With HSE06, we obtain for niobium iron antimonide half-Heusler a calculated minimum direct band gap of 2.12 eV.

Calculations on orthorhombic copper germanium selenide with HSE06 yield a calculated minimum direct band gap of 0.11 eV. In experiments on it, the band gap is 0.8 eV (thermal gap).

With r2SCAN+rVV10, we obtain for RbNaNb₂O₆ [R3m] a calculated minimum direct band gap of 2.79 eV.

With HSE06, we obtain for CaBr₂O₄ [Fddd] a calculated minimum direct band gap of 3.06 eV.